Computed values

1. Ta₂As₄O₁₁ (space group P1̄, No. 2): r2SCAN total magnetic moment per atom 0.00 μB/atom
2. La5CS4 (space group I4/m): r2SCAN total magnetic moment per atom 0.00 μB/atom
3. Tl₂AuDy (space group I4/mmm, No. 139): r2SCAN (remark: 4f moments left out) total magnetic moment per atom 0.00 μB/atom
4. TmSbO₄ (space group P1̄, No. 2): r2SCAN (remark: 4f moments left out) total magnetic moment per atom 0.00 μB/atom